[harmonic transition-state theory on rev-vdW-DF2] the reaction Ru(C6H6)(chd)* + O* → Ru(C6H6)* + cyclo[CH(O)CH2CH2CHCHCH]* on Ru(10-11), chd: 1,3-cyclohexadiene (remark: this method missed its lab check on barriers; the path may rise further; only an estimate, as no saddle converged): log10(k_f/s⁻¹) at 200 °C, per site at unit coverages = -1.6, log10(k_f/s⁻¹) at 300 °C, per site at unit coverages = 1.0, log10(k_f/s⁻¹) at 400 °C, per site at unit coverages = 2.9
[harmonic transition-state theory on RPBE//rev-vdW-DF2] reaction HfNF2* + H* → HfNF* + HF* on the Hf/N-terminated HfN(100) surface (remark: freeing the products takes more than this barrier; the path's real top is probably higher; a lower minimum lies just before the saddle; only an estimate, as no saddle converged; a reactant or product has no intact minimum): log10(k_f/s⁻¹) at 200 °C, per site at unit coverages = -13.8, log10(k_f/s⁻¹) at 300 °C, per site at unit coverages = -9.0, log10(k_f/s⁻¹) at 400 °C, per site at unit coverages = -5.6